Q: What does r2SCAN+rVV10 give for Ca4AsBr5 [C2/m]?
A: The ratio of bulk to shear moduli (K/G) is 1.64, the longitudinal sound velocity vL is 3.66 km/s, the shear-wave speed cs is 2.12 km/s, the average speed of sound is 2.36 km/s, the Debye temperature θD is 225 K and the minimal lattice thermal conductivity (k_min) is 0.45 W/m·K.

Q: What does r2SCAN+rVV10 give for Sr2RbCsAs2 [#99]?
A: The me* in the ab plane is 0.24 m_e and the me*[001] is 0.33 m_e.

Task: estimate the DFT-r2SCAN result for RhMo2Nb3 [#65].
Answer: imaginary part of the dielectric constant due to interband transitions at 3 eV 22 and imaginary part of the dielectric constant due to interband transitions at 5 eV 17

Task: estimate the DFT-r2SCAN result for UNa7S6 [#146].
Answer: magnitude of the spin contribution to the uranium magnetic moment in the presence of SOC 1.10 μ_B

Q: What does r2SCAN+U give for Ni3Nd4O8 [#139]?
A: The bulk modulus is 151 GPa.

Task: estimate the r2SCAN+rVV10 result for Mo2TiSe2S4 [#156].
Answer: ΔEf -0.99 eV/atom

Task: estimate the DFT-r2SCAN result for Ba3Pb2SbO9 [P-1].
Answer: ωp 2.62 eV, rms band velocity at the Fermi level 7.18 ×10⁵ m/s, product of electrical resistivity ρ and carrier mean free path λ 54.6 ×10⁻¹⁶ Ω m², lowest plasma frequency ωp 2.42 eV, ωp,max 2.99 eV and resistivity–mean free path product along the best axis 47.6 ×10⁻¹⁶ Ω m²

Task: estimate the DFT-r2SCAN result for PuK3Rb2O6 [#12].
Answer: electron effective mass 30.00 m_e

Q: What does DFT-r2SCAN give for Ga4Y3Ge2 [#189]?
A: The average Bader charge of Y is 1.54 e, the average Bader charge of Ga is -0.44 e and the average Bader charge of Ge is -1.44 e.

Q: What does r2SCAN+rVV10 give for KLiTiI6 [P312]?
A: The E above hull is 44 meV/atom, the E_coh is 2.90 eV/atom, the mass density is 4.11 g/cm^3 and the formation enthalpy with spin-orbit coupling is -1.093 eV/atom.

Task: estimate the r2SCAN shifted to the HSE06 gap result for PaMg2K3S6 [#12].
Answer: long-wavelength refractive index 2.12, electronic dielectric constant 4.49, n at 589 nm 2.21, Δn (long-wavelength limit) 0.086, Δn at 589 nm 0.113 and Abbe number 16

Q: What does DFT-HSE06 give for Cr4Cu3S8 [#160]?
A: The calculated bandgap energy is 0.00 eV.

Task: estimate the DFT-r2SCAN result for ScYSb [#129].
Answer: Fermi-level DOS projected onto Y 4d orbitals (per eV per Y atom) 0.84, Fermi-level DOS projected onto Sc 3d orbitals (per eV per Sc atom) 0.82, Fermi-level DOS projected onto Sb 5s orbitals (per eV per Sb atom) 0.006 and Fermi-level DOS projected onto Sb 5p orbitals (per eV per Sb atom) 0.082

Q: What does DFT-r2SCAN give for CoYP [#194]?
A: The bulk modulus is 131 GPa.

Q: What does DFT-r2SCAN give for Ca2SrGe4 [#71]?
A: The DOS at EF is 0.37 per eV per atom.

Q: What does r2SCAN+rVV10 give for SnAg8Te6 [#31]?
A: The b-axis hole mass mh,b is 0.35 m_e, the hole effective mass along [001] is 1.1 m_e and the hole mass along the a-axis is 2.1 m_e.